DFT results

formula; symmetry; functional; remark; ΔE_mix vs. I4̄ BeCdGeO₄ and I4̄ BeCdGeS₄ [meV per atom]
BeCdGeS₂O₂; C2, No. 5; r2SCAN+D3(BJ); doubtful: it includes the strain energy of another functional's geometry; 35.61